DFT results

normal spinel MgAl2O4, Si dopant on an O site / r2SCAN (remark: this charge state isn't settled) / d_min(Si–O), q = +5: 1.76 Å / Si dopant offset from the lattice site at q = +5: 2.17 Å / d_min(Si–O), q = +4: 1.78 Å / Si dopant offset from the lattice site at q = +4: 1.35 Å / d_min(Si–Al), q = +1: 2.44 Å / Si dopant offset from the lattice site at q = +1: 0.68 Å
rhombohedral BaTiO3, Si at an interstitial site / HSE06 (remark: this charge state isn't settled) / d_min(Si–O), q = +4: 1.68 Å / d_min(Si–O), q = +2: 1.62 Å